First-principles data

crystal, space group, system, functional, remark, result
ZnO (zinc monoxide), "P63mc, No. 186", "interstitial Cu at the threading screw (c-type) dislocation, Burgers vector [0001], line along [0001], lowest core structure found, one defect per 10.4 Å of line", HSE06 on r2SCAN geometries, the same calculation in r2SCAN missed its lab check in Si, binding energy to the dislocation (positive = attractive) at a Fermi level 0.39 eV above the VBM 3.45 eV; binding energy to the dislocation (positive = attractive) at a Fermi level 2.42 eV above the VBM 2.66 eV
hexagonal La2O3, P-3m1, "Si on La's site next to a vacancy of O, charge +2, spin 1/2, on the O site with 6 La at a mean 2.73 Å, about Cs symmetry, nucleus: O with 1 Si at 1.65 Å and 3 La at 2.65 to 2.84 Å, 5.35 Å from the atom with the most spin, mean of 2 alike", r2SCAN on HSE06 geometries, in a test radical the isotropic part was over 25% off the all-electron value, isotropic ¹⁷O hyperfine constant A_iso -7.05 MHz; anisotropic ¹⁷O hyperfine coupling constant b (A∥ = a + 2b) -1.45 MHz
the reaction CCHCHC* → 2 CHC* on Al/Ru-terminated RuAl(110), -, -, harmonic transition-state theory on RPBE//rev-vdW-DF2, -, log10 of the forward rate constant in s⁻¹ at 200 °C 1.1; log10 of the forward rate constant in s⁻¹ at 300 °C 3.3; log10 of the forward rate constant in s⁻¹ at 400 °C 4.8; log10 of the reverse reaction rate per site in s⁻¹ at unit coverages and 300 °C 7.6
LaSi2 (lanthanum disilicide), "I41/amd, No. 141", "randomly placed La vacancies, 6.2 per 100 lattice sites, or 19% of the La sites", PBEsol, from only two cells, minimum La–La nearest-neighbor distance 3.97 Å; minimum La–Si nearest-neighbor distance 3.03 Å; minimum Si–Si nearest-neighbor distance 2.29 Å
4H-SiC, P63mc, "P on Si's site next to a vacancy of Si, on the hexagonal site of Si and the quasi-cubic site of Si, net spin 2 μB at charge +1 and 3 μB at charge 0, in a metastable form at charge +1", DD-r2SCAN, the same atoms are lower as another defect; may be a broken-symmetry spin state; the spin is unsure; such values missed their lab check, "energy released on relaxing charge state +1 from the equilibrium geometry of charge state 0 to its own 0.31 eV; Huang–Rhys S of the final charge state +1 after a vertical transition at the geometry of charge state 0 4.7; effective phonon energy ħΩ in charge state +1, along the +1/0 configuration coordinate 55 meV; energy released on relaxing charge state 0 from the equilibrium geometry of charge state +1 to its own 0.28 eV; Huang–Rhys S of the final charge state 0 after a vertical transition at the geometry of charge state +1 4.4; effective phonon energy ħΩ in charge state 0, along the +1/0 configuration coordinate 52 meV"
bulk solid SnF4, I4/mmm, etch reaction SnF4(s) + 3 C2H6(g) → SnF(C2H5)3(g) + 3 HF(g), HSE06-D3(BJ)//r2SCAN+rVV10, only r2SCAN+rVV10 has a lab check's verdict, ΔE_overall per atom removed 3.54 eV
alpha-quartz germanium(IV) oxide, -, "Y-Al pair (YGe–AlGe), charge -1, spin 1/2, about C1 symmetry, nucleus: Al with 4 O at 1.72 to 1.81 Å, part of the defect, 1.81 Å from the atom with the most spin", HSE06, -, ²⁷Al quadrupolar coupling constant 12.3 MHz; electric field gradient asymmetry parameter 0.52; N↑ − N↓ in the atom's Voronoi cell -0.009 electrons; local s-channel spin population (PAW-sphere projection) -0.003 electrons; local p-channel spin population (PAW-sphere projection) -0.007 electrons; d-orbital spin population in the atom's PAW sphere -0.002 electrons
gaseous Rh(NMe2)2, -, name: bis(dimethylamido)rhodium, G0W0@ωB97X-D3(BJ)//ωB97X-D3(BJ), not checked against measurements, "vertical ionization energy from occupied level 1 (counted from the HOMO, degenerate levels as one) 7.2 eV; vertical ionization energy from occupied level 2 (counted from the HOMO, degenerate levels as one) 7.3 eV; vertical ionization energy from occupied level 3 (counted from the HOMO, degenerate levels as one) 7.7 eV; vertical ionization energy from occupied level 4 (counted from the HOMO, degenerate levels as one) 7.7 eV; vertical ionization energy from occupied level 5 (counted from the HOMO, degenerate levels as one) 8.2 eV; vertical ionization energy from occupied level 6 (counted from the HOMO, degenerate levels as one) 8.3 eV"
bilayer of GaSe-type Ga2SSe (Se-Ga-Ga-S from the bottom) on HfS2 with its upper layer shifted 1/6 of the cell's long diagonal from AbC CaaC stacking, -, "sites lettered from the bottom, anions in capitals, strained to a common lattice, AbC AbbA is at 1/3", r2SCAN+rVV10, not checked against measurements, energy relative to AbC AbbA stacking 41.47 meV per unit cell; interlayer gap Δz between the interfacial atomic planes 3.498 Å; electrostatic potential offset between vacuum plateaus (top minus bottom) -135.8 mV
substitutional N on an O site near the amorphous SiO2/amorphous InGaZnO4 interface, -, "6.5 Å into the amorphous InGaZnO4 from interface 1, at a site bonded to 1 Ga + 1 In + 1 Zn", HSE06, one site in one model; a metastable level; the glass itself may hold the carrier; includes a wider rearrangement of the stack; its depth differs with its charge; this method missed its lab check; includes rebonding, vertical CTL (0 → +1) referenced to the VBM of a-InGaZnO4 0.03 eV; relaxation energy after the vertical transition from charge 0 to +1 2.04 eV; mass-weighted displacement ΔQ between charge states +1 and 0 15.5 amu^½ Å
non-crystalline Y2Si2O7, -, "reaction Si-O + NH3 → Si-NH2 + H-O of one molecule with one Si-O bond, at one 1.61 Å bond picked for a low transition state, with the attacked Si bonded to 4 O, and the leaving O to 1 Si and 2 Y at angles of 88° and 141° to the bond", transition-state theory on r2SCAN+rVV10, not checked against measurements; a learned potential made the glass; other bonds change too; may be several orders of magnitude too high; the search is unsure in glasses with a metal; the highest of 2 saddles; the attacked bond doesn't fully break; no tunnelling or back reaction, "log10 of the reaction rate per bond in s⁻¹ at 25 °C, in equilibrium with the gas at 1 bar -5.4"
V_O–2H complex near the Al2O3/GaN(0001) interface, -, "1.1 Å into the amorphous Al2O3 from interface 1, the Ga face, (0001), of GaN against Al2O3", HSE06, one site in one model; the passivant doesn't stay bonded at the defect; includes a wider rearrangement of the stack; this method missed its lab check, thermodynamic charge transition level ε(+4/+2) referenced to the GaN valence band maximum 0.88 eV